DFT results

Zr$_{3}$CrAl$_{2}$C$_{2}$ (P3m1, no. 156), neutral Al on the Zr site (site 1 of 3), 32-atom supercell, elemental reference states / r2SCAN / defect formation enthalpy ΔH$_{f}$ 1.96 eV
LiTlCl$_{4}$ (C2/m, no. 12), neutral Li self-interstitial, 36-atom supercell, elemental reference states / rVV10 / defect formation enthalpy ΔH$_{f}$ -2.78 eV
TiNi$_{6}$Ge (P4/mmm, no. 123), neutral Ge vacancy, 32-atom supercell, elemental reference states / PBEsol / defect formation enthalpy ΔH$_{f}$ 3.09 eV
RuNi$_{3}$Si$_{4}$ (R3, no. 146), neutral Si vacancy (next to 6 Ni, 1 Ru and 6 Si), 32-atom supercell, elemental reference states / vdW-DF2 (remark: doubtful: it includes the strain energy of another functional's geometry) / defect formation enthalpy ΔH$_{f}$ -1.54 eV
NbW$_{3}$S$_{4}$Se$_{4}$ (P$\bar{6}$m2, no. 187), neutral Se vacancy (site 1 of 2), 36-atom supercell, elemental reference states / r2SCAN+rVV10 / defect formation enthalpy ΔH$_{f}$ 3.12 eV
Sc2Pt2Ga3Al (Cm), neutral Sc vacancy (next to 3 Al, 7 Ga and 3 Pt), 32-atom cell, from the pure elements / HSE06 (remark: doubtful: it includes the strain energy of another functional's geometry) / defect formation enthalpy ΔH$_{f}$ 3.61 eV
ScPtAl (Pnma, no. 62), neutral Sc on the Pt site, 24-atom supercell, elemental reference states / HSE06 (remark: doubtful: it includes the strain energy of another functional's geometry) / defect formation enthalpy ΔH$_{f}$ 4.71 eV
Y$_{2}$Zn$_{5}$Si (P2$_{1}$/m, no. 11), neutral Zn vacancy (5-fold site), 32-atom supercell, elemental reference states / MACE-MPA-0 (machine-learned potential) / defect formation enthalpy ΔH$_{f}$ 1.22 eV
Ta$_{10}$Ga$_{6}$C (P$\bar{3}$1m, no. 162), neutral O interstitial defect, 34-atom supercell, elemental reference states / r2SCAN+D3(BJ) / defect formation enthalpy ΔH$_{f}$ -3.31 eV
Hf$_{2}$Nb$_{2}$WC$_{5}$ (R3m, no. 160), neutral Nb vacancy (site 1 of 2), 40-atom supercell, elemental reference states / PBEsol / defect formation enthalpy ΔH$_{f}$ 6.11 eV
RuAl$_{5}$ (I4/mcm, no. 140), neutral Al self-interstitial, Ru-rich limit, 24-atom supercell / HSE06 (remark: doubtful: it includes the strain energy of another functional's geometry) / defect formation enthalpy ΔH$_{f}$ 1.48 eV
CoFe (P4mm, no. 99), neutral Co on the Fe site (site 2 of 4), Co-rich limit, 32-atom supercell / PBEsol / defect formation enthalpy ΔH$_{f}$ 0.33 eV